First-principles data

Task: estimate the AM05 result for Co2SiO4 (space group Fd-3m).
Answer: net magnetic moment μ 0.86 μ_B/atom

Q: What does BLYP give for rhombohedral ZnNiO2 (space group R-3m)?
A: The net magnetic moment μ is 0.50 μ_B/atom.

Task: estimate the PBEsol result for orthorhombic MoCrO4 (space group Cmm2) (+2% [100] uniaxial strain).
Answer: net magnetic moment μ 0.00 μ_B/atom

Task: estimate the vdW-DF-cx result for tetragonal MnFePd (space group I4mm).
Answer: net magnetic moment μ 0.00 μ_B/atom

Task: estimate the LDA (VWN) result for orthorhombic MgMnF4 (space group Cmmm).
Answer: net magnetic moment μ 0.83 μ_B/atom

Q: What does PBEsol give for tetragonal Fe5Co3Pt2 (space group P4/mmm)?
A: The net magnetic moment μ is 2.03 μ_B/atom.

Task: estimate the PBE+U result for orthorhombic BiMnCo2O6 (space group Cmcm).
Answer: net magnetic moment μ 0.40 μ_B/atom

Task: estimate the PBE+U result for orthorhombic NaNiTiO4 (space group Imma).
Answer: net magnetic moment μ 0.14 μ_B/atom

Task: estimate the PBEsol result for cubic Mo4GaSe8 ((110) plane strained biaxially by -2.4%).
Answer: net magnetic moment μ 0.06 μ_B/atom

Task: estimate the PBEsol result for Li3Cr2Zn3 (space group P4mm) (+1.5% biaxial strain in the (001) plane).
Answer: net magnetic moment μ 0.96 μ_B/atom

Task: estimate the r²SCAN result for RbV4O10 (space group C2/m).
Answer: net magnetic moment μ 0.07 μ_B/atom

Task: estimate the PBE result for Sr2FeOsO6 (space group P4/mmm) (P4/mmm order with 33% unlike pairs) (remark: doubtful).
Answer: net magnetic moment μ 0.47 μ_B/atom

Task: estimate the PBE+U result for GdNiSb (space group F-43m).
Answer: net magnetic moment μ 2.33 μ_B/atom

Q: What does rVV10 give for monoclinic MoZr2Se6 (space group C2/m) (remark: not the ground state)?
A: The net magnetic moment μ is 0.16 μ_B/atom.

Q: What does AM05 give for B2 MnAu ((111) plane strained biaxially by -3%)?
A: The net magnetic moment μ is 0.00 μ_B/atom.

Q: What does vdW-DF-cx give for cubic Rb2AgMnF6 (space group Fm-3m) (+1.6% [111] uniaxial strain)?
A: The net magnetic moment μ is 0.40 μ_B/atom.